First-principles data

Task: estimate the HSE06 on r²SCAN geometries result for an In atom (bonded to 5 O; to 6 O without the defect; 1.89 Å from the defect) at an O vacancy (charge 0; the missing O was bonded to 2 In and 1 Zn; nearest metals Zn at 1.6 Å, In at 1.9 Å, In at 1.9 Å, Ga at 3.3 Å and Zn at 3.6 Å) in amorphous phase of InGaZnO4 (3 K/ps quench) (remark: such values missed their lab check, which had only other elements; a learned potential made the glass).
Answer: nuclear quadrupole interaction constant C_Q(¹¹⁵In) 145 MHz

Q: What does HSE06 on r²SCAN+rVV10 geometries give for a Pbcn Hf0.5Zr0.5O2 (010) slab in vacuum (6 cation layers) (indexed on a 4.9 × 5.7 × 5.2 Å cell, Hf and Zr in alternate planes, with 1 H2O taken up on each face per 26 Å² cell) (remark: not checked against measurements; it may have no barrier to the lower form; only metastable)?
A: The ΔE vs. bulk m-phase (P21/c) and free H2O at 0 K is 236.9 meV per cation.

Task: estimate the HSE06 on r²SCAN+rVV10 geometries result for wurtzite AlN doped with 33.3% Yb on the cation sites (stress-free, one quasi-random Al32Yb16N48 cell, lowest unconstrained path found for polarization reversal in 48 formula units) (remark: not checked against measurements).
Answer: switching barrier E_b 40.0 meV per formula unit

Task: estimate the r2SCAN result for a Zn atom (bonded to 4 O; 3.43 Å from the defect) at interstitial H (charge +1; as a hydroxyl; nearest metals Ga at 2.5 Å, Ga at 2.5 Å, In at 2.6 Å, Ga at 2.9 Å and Ga at 3.3 Å) in a-In–Ga–Zn–O with cation ratio In:Ga:Zn = 1:2:1 (remark: such values missed their lab check; a learned potential made the glass).
Answer: nuclear quadrupole coupling constant C_Q of ⁶⁷Zn 19.8 MHz and quadrupole asymmetry parameter η 0.29

Q: What does r2SCAN give for a Na(i) center in WO3 in P2_1/c, no. 14?
A: The shortest Na–O bond length, q = +1 is 2.30 angstrom.

Task: estimate the LAK + Boltzmann transport with a constant mean free path result for W2As3 in C2/m (r2SCAN structure, axes b < c < a) (remark: not checked against measurements).
Answer: three-axis-averaged transverse orbital Δρ/ρ(0) at Bℓ = 100 T nm (ℓ the mean free path) 2.1 %, three-axis-averaged transverse orbital Δρ/ρ(0) at Bℓ = 1000 T nm (ℓ the mean free path) 71 %, longitudinal orbital magnetoresistance Δρ/ρ at Bℓ = 100 T nm, averaged over three axes 1.2 % and longitudinal orbital magnetoresistance Δρ/ρ at Bℓ = 1000 T nm, averaged over three axes 30 %

Q: What does HSE06 give for the v(Si)–In(Si) pair in diamond cubic Si (in its lowest form at each charge) (remark: the spin is unsure)?
A: The min eig(P_ij), elastic dipole tensor, q = -1, E_F − E_VBM = 0 (positive for expansion) is -18.9 eV, the intermediate principal component of the defect elastic dipole in charge state -1, Fermi energy at the valence-band maximum, positive for a defect that expands the host is -1.5 eV and the P_max(q = -1, E_F = E_VBM), largest eigenvalue of the elastic dipole tensor (positive = expansion) is -1.5 eV.

Task: estimate the r2SCAN result for an O atom (bonded to 1 In and 3 Ga; 2.76 Å from the defect) at an O vacancy holding one H (charge +1; as H on metal; the missing O was bonded to 1 In and 2 Ga; nearest metals Ga at 1.7 Å, In at 2.0 Å, Ga at 2.8 Å, Ga at 2.9 Å and Ga at 3.3 Å) in a-In–Ga–Zn–O with cation ratio In:Ga:Zn = 2:3:1 (remark: such values missed their lab check; a learned potential made the glass).
Answer: C_Q (e²qQ/h) of ¹⁷O 3.46 MHz and quadrupole asymmetry parameter η 0.76